Simulation summary

amorphous In2O3, O atom (bonded to 3 In; 3.82 Å from the defect) at an O vacancy holding one H (charge +1; as H on metal; the missing O was bonded to 3 In; nearest metals In at 1.9 Å, In at 2.3 Å, In at 2.4 Å, In at 3.4 Å and In at 4.0 Å) by r2SCAN (remark: such values missed their lab check; a learned potential made the glass) -> C_Q(¹⁷O) 3.79 MHz, asymmetry η_Q of the quadrupole coupling tensor 0.38
amorphous In-Ga-Zn oxide (In:Ga:Zn = 1:1:2), O atom (bonded to 1 Ga and 3 Zn at 1.89 to 2.07 Å), defect-free, quenched sample 1 by LAK on r2SCAN geometries (remark: such values missed their lab check; a learned potential made the glass) -> C_Q(¹⁷O) -2.94 MHz
a-InGaZnO (In:Ga:Zn = 4:2:3), O atom (bonded to 3 In; to 4 In without the defect; 2.15 Å from the defect) at interstitial H (charge -1; as a hydroxyl; nearest metals Zn at 2.4 Å, In at 2.6 Å, In at 2.6 Å, In at 3.0 Å and In at 3.0 Å) by HSE06 on r2SCAN geometries (remark: such values missed their lab check; a learned potential made the glass; it may ionize in a larger cell; metals trap two of the electrons, and in HSE06 such forms are almost never as stable as charge +1; includes a lasting rearrangement of the glass) -> C_Q(¹⁷O) 4.70 MHz
amorphous In-Ga-Zn oxide (In:Ga:Zn = 3:1:2), O atom (bonded to 1 In, 2 Ga and 1 Zn; 3.18 Å from the defect) at an O vacancy holding one H (charge +1; as H on metal; the missing O was bonded to 2 In, 1 Ga and 1 Zn; nearest metals Zn at 1.8 Å, In at 2.0 Å, In at 2.1 Å, Ga at 2.8 Å and Ga at 3.5 Å) by r2SCAN (remark: such values missed their lab check; a learned potential made the glass; the sign means little, as η is near 1) -> C_Q(¹⁷O) 3.79 MHz, asymmetry η_Q of the quadrupole coupling tensor 0.96
amorphous InGaZnO4 of low density (5.53 g/cm³), O atom (bonded to 2 In, 1 Ga and 1 Zn at 1.89 to 2.26 Å), defect-free, quenched sample 7 by r2SCAN with semicore states (remark: such values missed their lab check; a learned potential made the glass) -> C_Q(¹⁷O) -2.17 MHz
a-InGaZnO (In:Ga:Zn = 1:1:4), O atom (bonded to 1 Ga and 3 Zn; 3.74 Å from the defect) at interstitial H (charge +1; as a hydroxyl; nearest metals Zn at 2.3 Å, Zn at 2.5 Å, Zn at 2.5 Å, In at 2.6 Å and Ga at 2.7 Å) by r2SCAN (remark: such values missed their lab check; a learned potential made the glass) -> C_Q(¹⁷O) 2.21 MHz, asymmetry η_Q of the quadrupole coupling tensor 0.47
amorphous Ga2O3, O atom (of a hydroxyl; neighbours Ga at 1.78 Å (which has 4 O); H at 0.978 Å; 0.98 Å from the defect) at interstitial H (charge -1; as a hydroxyl; nearest metals Ga at 2.4 Å, Ga at 2.7 Å, Ga at 2.8 Å, Ga at 2.9 Å and Ga at 3.1 Å) by HSE06 on r2SCAN geometries (remark: such values missed their lab check; a learned potential made the glass; metals trap two of the electrons, and in HSE06 such forms are almost never as stable as charge +1) -> C_Q(¹⁷O) 7.07 MHz, asymmetry η_Q of the quadrupole coupling tensor 0.78
a-InGaZnO (In:Ga:Zn = 4:1:1), O atom (bonded to 3 In; 3.98 Å from the defect) at interstitial H (charge +1; as a hydroxyl; nearest metals In at 2.6 Å, In at 2.6 Å, In at 2.7 Å, In at 3.2 Å and In at 3.5 Å) by r2SCAN (remark: such values missed their lab check; a learned potential made the glass; the structure isn't a minimum in HSE06) -> C_Q(¹⁷O) 4.90 MHz, asymmetry η_Q of the quadrupole coupling tensor 0.38
amorphous In-Zn oxide (In:Zn = 1:5), O atom (bonded to 2 In and 2 Zn; 2.72 Å from the defect) at an O vacancy holding one H (charge +1; as H on metal; the missing O was bonded to 3 In; nearest metals In at 2.1 Å, In at 2.2 Å, In at 2.9 Å, In at 3.5 Å and Zn at 3.6 Å) by HSE06 on r2SCAN geometries (remark: such values missed their lab check; a learned potential made the glass) -> C_Q(¹⁷O) -3.89 MHz
a-InGaZnO (In:Ga:Zn = 1:4:1), O atom (bonded to 3 Ga; 2.70 Å from the defect) at an O vacancy holding two H (charge 0; as two H on metals; the missing O was bonded to 1 In and 2 Ga; nearest metals Ga at 2.1 Å, Ga at 2.4 Å, In at 2.5 Å, Ga at 2.9 Å and Ga at 3.3 Å) by r2SCAN (remark: such values missed their lab check; a learned potential made the glass) -> C_Q(¹⁷O) 5.65 MHz, asymmetry η_Q of the quadrupole coupling tensor 0.82
a-InGaZnO (In:Ga:Zn = 1:3:6), O atom (bonded to 1 Ga and 2 Zn; 3.95 Å from the defect) at an O vacancy (charge +2; the missing O was bonded to 4 Zn; nearest metals Zn at 2.2 Å, Zn at 2.3 Å, Zn at 2.5 Å, Zn at 2.6 Å and Zn at 2.7 Å) by HSE06 on r2SCAN geometries (remark: such values missed their lab check; a learned potential made the glass) -> C_Q(¹⁷O) 5.26 MHz
amorphous In-Zn oxide (In:Zn = 1:3), O atom (bonded to 2 In and 2 Zn; 2.94 Å from the defect) at interstitial H (charge +1; as a hydroxyl; nearest metals Zn at 2.2 Å, Zn at 2.3 Å, In at 2.7 Å, In at 2.8 Å and Zn at 2.9 Å) by LAK on r2SCAN geometries (remark: such values missed their lab check; a learned potential made the glass; the sign means little, as η is near 1) -> C_Q(¹⁷O) 1.51 MHz